DFT results

With r2SCAN meta-GGA, we obtain for a neutral Pd antisite on the Se site (next to 4 Ni) in PdNi5Se8 (space group I-4m2, no. 119) (28 atoms per supercell, pure elements as reference) a defect formation enthalpy ΔHf of 1.60 eV.

With PBEsol+DMFT, we obtain for NbCu4 (space group I4/m) a computed energy gap of 0.00 eV.

Calculations on a neutral vacancy on the Al sublattice in Zn3Ga3Al (space group R-3, no. 148) (28 atoms per supercell, pure elements as reference) with DFT (PBEsol) (remark: doubtful) yield a defect formation enthalpy ΔHf of 0.44 eV.

With HSE06 hybrid DFT, we obtain for LuMoN3 (space group R3c) a density of 8.512 g/cm³, an average nearest-neighbor distance of 1.923 Å, a unit-cell parameter a of 5.469 Å, a unit-cell edge length c of 14.14 Å and an average nearest-neighbor distance around Mo (CN = 3) of 1.828 Å.

With HSEsol, we obtain for the (1 0 0) face of Cs2GeI4 (space group I4/mmm, no. 139) (11.6 Å thick layer) a computed smallest direct gap of 1.579 eV.

With HISS, we obtain for Hf3Sc3Ru4Ga2 (space group I4/mmm, no. 139) a cell volume per atom of 17.1 Å³ per atom.

With vdW-DF-cx, we obtain for the (0 1 0) face of Mg2La3Au3Sn (space group Amm2, no. 38) (19.6 Å thick layer) an electronic density of states near the Fermi level (within about 0.2 eV) of 0.741 states/eV per atom.

Calculations on the (1 1 0) face of half-Heusler ZrPdGe (6.5 Å thick layer) with r2SCAN meta-GGA yield an E_vac − EF of 4.05 eV.

Calculations on monoclinic Y2O3 (space group C2/m, no. 12) with HISS yield a computed largest eigenvalue gap in the neighborhood of the Fermi level of 6.459 eV and a computed HOMO-LUMO gap of 6.459 eV. Experimentally, Y2O3 (cubic, Ia-3) has a band gap of 5.6 eV.

Calculations on Ni5As (space group C2/m, no. 12) with HSE06 hybrid DFT yield an electronic density of states near the Fermi level (within about 0.4 eV) of 0.655 states/eV per atom.

With HSE06 hybrid DFT, we obtain for Fe replacing Cd in wurtzite CdSe (space group P63mc, no. 186) (1/18 substitution) (remark: doubtful) a computed largest eigenvalue gap in the neighborhood of the Fermi level of 1.567 eV and a computed HOMO-LUMO gap of 1.567 eV. Measurements on undoped CdSe (wurtzite, P63mc) find a band gap of 1.75 eV (298 K).

With DFT-LDA, we obtain for La replacing Ta in 2H-TaSe2 (1/8 substitution) (remark: doubtful: it includes the strain energy of another functional's geometry) a substitutional energy of 0.68 eV.